Simulation summary

zinc on the aluminum site near the interface of a-Al2O3 on a-InGa3Zn2O8, 1.5 Å deep in the a-Al2O3 layer measured from interface 1, bonded to 4 O / HISS (remark: one site in one model; shallow levels aren't counted) / stable charge with the Fermi level at the VBM of amorphous InGa3Zn2O8 0.00 e / stable charge with the Fermi level at the CBM of amorphous InGa3Zn2O8 -1 e